First-principles data

When the reaction O-H* + Ru(EtCp)2 → O-Ru(EtCp)* + EtCpH (Ru(EtCp)2 = bis(ethylcyclopentadienyl)ruthenium) at a full inhibitor layer of butanoic acid (bound by nPrCOOH + OH* → C4H7O2* + H2O; 3.4 per nm²), less one molecule per cell, on amorphous SiO2 with 4.1 OH per nm² (1.45 nm² cell, gas at 10 Pa) is calculated with transition-state theory on HSE06-D3(BJ)//r2SCAN+rVV10 (remark: not checked against measurements; one patch of a glass that a learned potential made; the separated products may be too high; the slab has a lower form; with estimated vibrations), the log10 of the rate constant of desorption of the gaseous product in s⁻¹ (250 °C) is 12.9.
We ran RPBE//r2SCAN+rVV10 on the reaction Hf(NMe2)4 → Hf(NMe2)3* + NMe2* (Hf(NMe2)4 = tetrakis(dimethylamido)hafnium) on Ru (10-10), bare (0.92 nm² cell) (remark: r2SCAN+rVV10 missed its lab check on barriers; crowded by its periodic images; its electronic state is in doubt; r2SCAN+rVV10's magnetism here may be an artefact) and found that its activation barrier (from the adsorbed state) is 0.75 eV and its transition-state energy (relative to the separated reactants) is 0.07 eV.
When the reaction F* + Hf(MeCp)2Me(OMe) → Me* + Hf(MeCp)2F(OMe) (Hf(MeCp)2Me(OMe) = methoxo(methyl)bis(methylcyclopentadienyl)hafnium) on amorphous HfO<sub>2</sub> with a surface F density of 6.7 nm⁻² (1.19 nm² cell) is calculated with optB88-vdW//r2SCAN+rVV10 (remark: r2SCAN+rVV10 missed its lab check on barriers; a lower path may exist; one patch of a glass that a learned potential made; the slab has a lower form), the activation barrier (from the adsorbed state) is 1.61 eV and the transition-state energy (relative to the separated reactants) is -0.42 eV.
We ran rev-vdW-DF2//r2SCAN+rVV10 on (cyclopentadienyl)tris(dimethylamido)zirconium adsorbed on a full inhibitor layer of aniline (bound by aniline → C6H6N* + ½ H2; 2.7 per nm²) on W (110), bare (1.48 nm² cell) (remark: not checked against measurements) and found that its molecular adsorption energy (negative if bound) is -0.89 eV.
When the reaction Ru(chd)(CO)2* + H2 → RuH(chd)(CO)2* + H* (with that H on an atom that held the fragment) on TiN(111), with a full layer of O in the places of the next N, and H on one O in three, carrying the product of Ru(chd)(CO)3 → Ru(chd)(CO)2* + CO (0.93 nm² cell) is calculated with r2SCAN+rVV10 (remark: not checked against measurements), the activation barrier (from the adsorbed state) is 0.57 eV, the transition-state energy (relative to the separated reactants) is 0.46 eV and the largest barrier from a minimum on the path itself is 0.67 eV.
We ran transition-state theory on r2SCAN+rVV10 on the reaction [C6H6N]* + MoCl5 → Cl* + [C6H6N]MoCl4* at a full inhibitor layer of aniline (bound by aniline → C6H6N* + ½ H2; 3.9 per nm²) on Cu (100), bare (1.01 nm² cell, gas at 10 Pa) (remark: not checked against measurements; from a constrained structure, not a true saddle; the adsorbed precursor is ionized, so this holds only at about one per cell; the top may be a constrained point on the way into the layer; with estimated vibrations) and found that its Arrhenius activation energy of the reaction from the adsorbed state (400 °C) is 1.22 eV, its log10 of the prefactor of the reaction from the adsorbed state in s⁻¹ (400 °C) is 12.9 and its log10 of the rate constant of the reaction from the adsorbed state in s⁻¹ (400 °C) is 3.7.
We ran r2SCAN+rVV10 on the reaction N-H* + RuO4 → N-RuO3(OH)* on β-Si<sub>3</sub>N<sub>4</sub>(0001) surface with 6.0 Cl atoms and 6.0 NH groups per nm² (1.50 nm² cell) (remark: this method missed its lab check on barriers) and found that its activation barrier (from the adsorbed state) is 3.02 eV and its transition-state energy (relative to the separated reactants) is 2.74 eV.